Calculated properties

Q: What does r2SCAN+rVV10 give for the etch step (*O)2SiCl2 + Cl2(g) → (*O)SiCl3 + *OCl (Cl2 breaking the Si-O back bond; once the site has reacted with 1 HCl) on (101) face of low cristobalite (SiO₂) bearing 4.9 Cl atoms per nm² (1.63 nm² supercell)?
A: The vibrational zero-point correction to ΔE‡ with respect to the pre-reaction adsorption complex is -0.01 eV, the change in zero-point energy from the separated reactants to the transition state is 0.00 eV, the ZPE correction to the reactant adsorption energy is 0.02 eV and the ΔZPE of reaction, from isolated reactants to product is 0.02 eV.

Q: What does transition-state theory on r2SCAN+rVV10 give for the H adatom on single-layer 1T-HfSe₂ (remark: this method missed its lab check on barriers; may depend on the cell and k-mesh)?
A: The per-path rate constant for hopping in the lowest-barrier direction at 25 °C is 8.8e+09 s⁻¹, the per-path rate constant for hopping in the lowest-barrier direction at 100 °C is 3.5e+10 s⁻¹, the per-path rate constant for hopping in the lowest-barrier direction at 250 °C is 1.8e+11 s⁻¹ and the per-path rate constant for hopping in the lowest-barrier direction at 400 °C is 4.4e+11 s⁻¹.

Q: What does r2SCAN+rVV10 give for the band of the twist of CH2 bonded to C and S (mixed with the rock of CH3 bonded to C; the lower in wavenumber of 2 such; one mode per cell) at the reacting site after the step EtSH → SEt* + H* (EtSH dissociates at a bond to H) on bare Co(0001) surface (0.8 nm² supercell) (remark: not checked against measurements; the product may have lower forms)?
A: The infrared intensity I⊥ (per cell, field perpendicular to the surface plane) is 0.7 km/mol.

Q: What does HISS give for interstitial H in non-crystalline In-Hf oxide of metal ratio In:Hf = 5:1 (number of atoms: 155, sample index: 4, Fermi level: CBM, reference: ½H₂) (remark: a learned potential made the glass; not checked against measurements)?
A: The ΔEf of the most stable configuration among the sites, q = +1 is -0.96 eV and the energy of formation at the most favourable site (charge -1, only the hydride included at -1) is 0.27 eV.